- gaseous WBr3, N₂ bath gas at 100 Pa, reactant at 10 Pa: unimolecular rate theory on ωB97M-V//PBE0-D3(BJ) (remark: this method missed its lab check on main-group rates; a ground state's spin is unsure) log10 of the upper limit to the total single-step unimolecular decomposition rate in s⁻¹ at 100 °C -35.1, log10 of the upper limit to the total single-step unimolecular decomposition rate in s⁻¹ at 200 °C -25.0, log10 of the upper limit to the total single-step unimolecular decomposition rate in s⁻¹ at 300 °C -18.6, log10 of the upper limit to the total single-step unimolecular decomposition rate in s⁻¹ at 400 °C -14.1
- single Rh adatom at a B-type step on Rh(111) with 50% Ag in the edge row, at every other site: RPBE (remark: the same calculation in r2SCAN+rVV10 missed its lab check on metal adatoms; the adatom is metastable, as it's lower once it enters or rearranges the surface; the added element's arrangement is assumed) Ead at the lower side of the step edge (isolated-atom reference, negative = stable) -4.304 eV
- amorphous phase of In-Ga-Zn-O with 1:2:1 cation stoichiometry, O atom (bonded to 1 In and 2 Ga at 1.85 to 2.19 Å), pristine, quenched model 3: LAK on r²SCAN geometries (remark: such values missed their lab check; a learned potential made the glass) ¹⁷O C_Q -4.56 MHz
- Cu(110) slab, initially bare, with F surface coverage of 1.4 atoms per square nanometre, surface unit cell of 0.72 nm²: rev-vdW-DF2//r²SCAN+rVV10 (remark: r2SCAN+rVV10 missed its lab check on level shifts) work function Φ 5.21 eV, work function change upon surface modification 0.49 eV
- O-site Cl dopant in a-InGaZnO₄, n-type limit (EF at the CBM), references ½Cl₂ and ½O₂: DFT-HSE06 (remark: a learned potential made the glass; not checked against measurements; some of its traps are shallow in r2SCAN, and may ionise in a larger cell) formation energy spread (1σ) over sites at charge -1 0.65 eV
- methylated a-SiO₂ (SiOCH model) with 2.8 Si-CH₃ and 1.4 OH per nm², reaction Ru(dmbd)(CO)3 → Ru(dmbd)(CO)2* + CO (Ru(dmbd)(CO)3 = tricarbonyl(2,3-dimethylbutadiene)ruthenium) at a full inhibitor layer of acetic acid (bound by AcOH + OH* → C2H3O2* + H2O; 0.7 per nm²), cell footprint 1.45 nm², gas pressure set to 10 Pa: transition-state theory on ωB97M-V//r²SCAN+rVV10 (remark: not checked against measurements; an unconfirmed saddle; one patch of a glass that a learned potential made; the slab may have a lower form; with estimated vibrations) Arrhenius activation energy for reaction from the adsorbed state (250 °C) 1.49 eV, log10(k/s⁻¹) from the adsorbed state at 250 °C -1.4, log10 of the reverse rate constant in s⁻¹ at 250 °C 9.9, log10 of the probability of reaction per gas-surface collision at 250 °C -14.4
- Ne–Au pair (neutral atoms, isolated), ΔE = E_pair − ΣE_atom, lowest electronic state identified: scalar-relativistic MP2 (remark: not checked against measurements) pair interaction energy at an interatomic distance of 2.2 Å 0.691 eV, pair interaction energy at an interatomic distance of 2.4 Å 0.342 eV, pair interaction energy at an interatomic distance of 2.6 Å 0.162 eV, pair interaction energy at an interatomic distance of 2.8 Å 0.071 eV
- W (#229), W vacancy at the unstable stacking fault for 1/2[11̄1](110) slip: PBEsol on r²SCAN geometries (remark: not checked against measurements; the reference site may not be converged) E_seg at the site nearest the fault plane, negative for binding -0.756 eV
- the reaction MoF6* + B* → MoF5* + BF* on Mo(111): r²SCAN+rVV10//rev-vdW-DF2 (remark: the same calculation in rev-vdW-DF2 missed its lab check; the path may rise further; only an estimate, as no saddle converged) ΔE‡ from the separately adsorbed reactants 0.46 eV
- amorphous phase of In-Ga-Zn-O with 1:4:1 cation stoichiometry, In atom (bonded to 6 O; 3.34 Å from the defect) at interstitial H (charge +1; as a hydroxyl; nearest metals In at 2.5 Å, In at 2.7 Å, Ga at 3.0 Å, In at 3.2 Å and In at 3.3 Å): LAK on r²SCAN geometries (remark: such values missed their lab check, which had only other elements; a learned potential made the glass; the sign means little, as η is near 1) ¹¹⁵In nuclear quadrupole coupling constant (C_Q) -135 MHz
- amorphous Si₃N₄, surface groups: 4.3 NH₂/nm² + 4.3 NH/nm², reaction Zr(NMe2)4 → ZrC8H24N4* (in which the surface's N-Si bond parts; Zr(NMe2)4 = tetrakis(dimethylamido)zirconium), cell footprint 1.16 nm², gas pressure set to 10 Pa: transition-state theory on optB88-vdW//r²SCAN+rVV10 (remark: r2SCAN+rVV10 missed its lab check on sticking probabilities; its edge-sharing tetrahedra may be unusually reactive; one patch of a glass that a learned potential made; other bonds change too; the slab has a lower form; with estimated vibrations) lg(r_net / s⁻¹) per site, competing pathways excluded, T = 150 °C -6.8, lg(r_net / s⁻¹) per site, competing pathways excluded, T = 250 °C -6.7, lg(r_net / s⁻¹) per site, competing pathways excluded, T = 350 °C -6.7, lg(r_net / s⁻¹) per site, competing pathways excluded, T = 450 °C -6.6
- amorphous In-Zn oxide (In:Zn = 1:2), O atom (bonded to 1 In and 3 Zn; to 1 In and 2 Zn without the defect; 3.37 Å from the defect) at interstitial H (charge +1; as a hydroxyl; nearest metals Zn at 2.4 Å, Zn at 2.6 Å, Zn at 2.6 Å, In at 2.7 Å and Zn at 2.8 Å): DFT-r2SCAN (remark: not checked against measurements; a learned potential made the glass; without the cell's charged background, about 0.2 eV higher per unit of positive charge; with the core hole its sign may differ) initial-state chemical shift of the O 1s binding energy from its mean in the defect-free film 0.07 eV, O 1s BE shift (initial state only, same atom, defective minus pristine) 0.47 eV
- the reaction NH3* → NH2* + H* on Ru(0001) precovered with 1.3 (Cp) per nm², 1.59 nm² cell: optB88-vdW//rev-vdW-DF2 (remark: the same calculation in rev-vdW-DF2 missed its lab check on clean surfaces' barriers; any barrier to entering the layer is left out) TS energy vs. gas-phase reactant 0.20 eV
- Si(100)-(2×1), with one H on each dimer atom, etch step (*O)2(*SiH)SiH + H2O2(g) → (*O)(*SiH)SiH(OH) + *OOH (H2O2 breaking the Si-O back bond; O inserted in two of its back bonds), 1.18 nm² cell: RPBE//r²SCAN+rVV10 (remark: not checked against measurements) ΔE (separated reactants → product) 0.30 eV
- dissociation of Cl from adsorbed SiCl₃OC(CH₃)(CHC(CH₃)(O)), leaving SiCl₂OC(CH₃)(CHC(CH₃)(O))* with Cl* also adsorbed, on the Co/Si-terminated (100) facet of CoSi: rev-vdW-DF2 dTS(Si-Cl), breaking bond 2.18 angstrom, TS imaginary mode frequency with a frozen slab (absolute value) 144 cm⁻¹, net Bader charge of the adsorbate at the transition state -0.89 e, zero-point energy contribution to the forward activation barrier -0.01 eV
- amorphous In-Ga-Zn oxide (In:Ga:Zn = 2:1:1), In atom (neighbours O at 2.11, 2.15, 2.16, 2.24, 2.34 and 2.53 Å; nearest metal Ga at 3.14 Å; 2.52 Å from the defect) at interstitial H (charge 0; as H on metal; nearest metals Zn at 1.7 Å, In at 2.5 Å, Ga at 2.6 Å, In at 2.7 Å and In at 2.7 Å): LAK on r²SCAN geometries (remark: a learned potential made the glass; this form is never the stable one in HSE06) s-channel spin population in the atom's projector augmented-wave sphere -0.004 electrons, p-orbital spin population in the atom's PAW sphere -0.002 electrons, d-orbital spin population in the atom's PAW sphere 0.003 electrons
- amorphous phase of In-Ga-Zn-O with 1:3:2 cation stoichiometry, H atom (nearest O at 0.990 and 2.41 Å; its O has Ga at 1.96 Å (which has 5 O), In at 2.18 Å (6 O), Zn at 2.29 Å (5 O)) at an O vacancy holding two H (charge +1; as one H on metal and a hydroxyl; the missing O was bonded to 2 Ga and 2 Zn; nearest metals Zn at 1.7 Å, Ga at 1.9 Å, Ga at 2.3 Å, Zn at 2.5 Å and Ga at 3.4 Å): LAK on r²SCAN geometries (remark: not checked against measurements; a learned potential made the glass; it may ionize in a larger cell; this form is never the stable one in HSE06) ¹H a_iso -22.7 MHz, smallest-magnitude eigenvalue of the ¹H hyperfine matrix 26.2 MHz, A_mid(¹H) (hyperfine principal value of intermediate magnitude) -44.4 MHz, principal hyperfine parameter Aii of ¹H (largest in magnitude) -50.0 MHz
- H₂ on Al/Ni-terminated NiAl(110) at an initial Al adatom coverage of 12.8 × 10¹⁴ cm⁻², 0.94 nm² surface supercell: optB88-vdW//rev-vdW-DF2 (remark: the same calculation in rev-vdW-DF2 missed its lab check on clean surfaces) energy of adsorption (negative = exothermic) -0.06 eV, coverage-induced change in adsorption energy from the clean surface (positive if weaker) -0.01 eV
- pristine (100) surface of TiN, TiCl4 adsorbed on a full inhibitor layer of acetylacetone (enol) (bound by Hacac → C5H7O2* + ½ H2; 3.4 per nm²), less one molecule per cell,, 1.78 nm² surface unit cell: r²SCAN+rVV10 (remark: it binds more strongly between the inhibitors; the adsorbed precursor is ionized, so this holds only at about one per cell) shortest distance from the molecule's Cl to an inhibitor's H 2.84 angstrom, vertical distance of the precursor's Ti above the undisturbed layer's highest heavy atom 3.3 angstrom, net Bader charge on the adsorbed molecule -0.58 e
- NiSi2 (Fm-3m), Mg on Ni's site: DFT-PBEsol (remark: not checked against measurements) relaxation volume 17.0 Å3, rate of change of formation energy with (001) in-plane biaxial tensile strain -97 meV/%, dE_f/dε (uniaxial stress ∥ [100], tensile ε > 0) -28 meV/%
- hydrogenated amorphous silicon carbonitride (SiCN:H) with 39% H (modelled as Si36N22C28H54), reaction Si-N + HF → Si-F + H-N of one molecule with one Si-N bond, at one 1.77 Å bond picked for a low transition state, with the attacked Si bonded to 1 H and 3 N, and the leaving N to 1 H and 2 Si at angles of 114° and 126° to the bond: r²SCAN+rVV10 (remark: barely checked against measurements; the glass is a bond-switching model; probably about 0.2 eV too low, to judge by coupled cluster on molecules; the highest of 2 saddles) TS energy (relative to the isolated molecule and bare glass) -0.36 eV, activation energy Ea from the lowest-energy pre-reaction state at the bond 0.41 eV
- one In atom on a free-standing trigonal-prismatic (1H) WSe₂ monolayer missing one Se atom from its upper face: r²SCAN+rVV10 (remark: this method missed its lab check) −ΔE_ads at the most stable site, relative to the free atom 2.31 eV, transition-state energy relative to the isolated atom, for passage through the sheet 3.76 eV, energy of the In atom at its global minimum site, bulk In as reference 0.34 eV, E_f of the penetration transition state (μ_In = bulk In) 6.40 eV, relative energy of the deepest site (zero: adatom on pristine sheet) -1.48 eV, ΔETS for passing through the sheet (ref. adatom on pristine sheet) 4.58 eV
- 4H-SiC, Nᵢ–Cᵢ pair, 4H polytype, charge 0, spin 1/2, about C1 symmetry, nucleus: Si with 4 C at 1.85 to 1.90 Å, 2.76 Å from the atom with the most spin: DFT-HSE06 (remark: this charge is never the stable one; the isotropic part lacks core polarization) isotropic HFCC of ²⁹Si -113 MHz, axial spin-dipolar term b of the ²⁹Si A-tensor (A∥ = a_iso + 2b) -7.50 MHz
- a free-standing (001) film of 6 cation layers cut from brookite (Pbca) TiO2, indexed on a 9.2 × 5.4 × 5.1 Å cell, with 2 HCl taken up on each face per 50 Å² cell: r²SCAN+rVV10 (remark: not checked against measurements) ⟨q_Bader⟩ of cations in cation layer 1 (surface layer = 1, average of both faces) 2.30 e, ⟨q_Bader⟩ of cations in cation layer 2 (surface layer = 1, average of both faces) 2.34 e, ⟨q_Bader⟩ of cations in cation layer 3 (surface layer = 1, average of both faces) 2.35 e
- m-HfO₂ (space group P21/c) with substitutional Gd at 3.12% and Sc at 3.12% of cation sites plus charge-compensating vacancies at 1.56% of O sites, zero pressure, one Hf₃₀GdScO₆₃ SQS: HSE06 on r²SCAN+rVV10 geometries (remark: not checked against measurements) energy relative to the polar orthorhombic Pca2_1 phase -62.8 meV per formula unit
- rutile TiO2 with 1 Si for Ti in 8 formula units, (101) film clamped to the lattice of IrO2, space group P-1, the ideal rutile cell's axes: DFT-PBEsol (remark: the same calculation in r2SCAN+rVV10 missed its lab check; r2SCAN+rVV10 missed a lab check of how strain shifts anatase's soft mode; undoped rutile TiO2 comes out much too soft) frequency of the soft mode polarized along a 77 cm⁻¹, wavenumber of the soft transverse optical phonon polarised along b 77 cm⁻¹, wavenumber of the soft transverse optical phonon polarised along c 111 cm⁻¹, Δε_soft/ε_ion along a 0.13, soft-mode fraction of the ionic dielectric constant along b 0.11, proportion of the ionic dielectric response along c arising from the soft phonon 0.49
- the reaction CH2CHCH* → CH2CHC* + H* on Si-terminated PtSi(011) (axes b < a < c): rev-vdW-DF2 (remark: this method missed its lab check) barrier height from the adsorbed reactant to the transition state 2.17 eV
- wurtzite Al₀.₇₅Sc₀.₂₅N alloyed with Mg and Si at 2.08% and 2.08% of the cation sites, respectively, zero pressure, one Al₃₄Sc₁₂SiMgN₄₈ SQS: r²SCAN+rVV10 Bader charge of Al (average) 2.50 e, Bader charge of Sc (average) 1.88 e, Bader charge of Mg (average) 1.69 e, Bader charge of Si (average) 3.13 e, Bader charge of N (average) -2.34 e
- the gas-phase dissociative electron attachment e⁻ + ZrCl2(NMe2)2 → ZrCl(NMe2)2 + Cl⁻: B2GP-PLYP-D3(BJ)//ωB97X-D3(BJ) (remark: not checked against measurements) 0 K thermochemical limit for the reaction 1.77 eV
- Ta(CH₃)₃Cl₂* + Al* -> Ta(CH₃)₃Cl* + AlCl* step on the Al-terminated Al₃Ta(110) slab: harmonic transition-state theory on r²SCAN+rVV10//rev-vdW-DF2 (remark: the same calculation in rev-vdW-DF2 missed its lab check on barriers; an adsorbed state has a lower form, perhaps behind a barrier; the path may rise further; only an estimate, as no saddle converged) log10 of the forward rate constant in s⁻¹ at 200 °C, per site at unit coverages 9.0, log10 of the forward rate constant in s⁻¹ at 300 °C, per site at unit coverages 9.3, log10 of the forward rate constant in s⁻¹ at 400 °C, per site at unit coverages 9.6
- perovskite BaSnO3, (111) film at 0% biaxial strain, space group R-3c: DFT-PBEsol (remark: not checked against measurements; its symmetry isn't settled) calculated Eg 0.99 eV
- baddeleyite-type HfO₂, P_Hf, spin state with total moment 1 μB for defect charge 0 and 0 μB for defect charge -1: r²SCAN + one-dimensional multiphonon theory with HSE06 coupling (remark: one charge is never the lowest (negative U); the host also self-traps holes; other routes probably dominate; such values missed their lab check badly, and real capture can be far faster) σp(T = 300 K) for direct multiphonon capture of a hole at a defect of charge -1 7.7e-16 cm²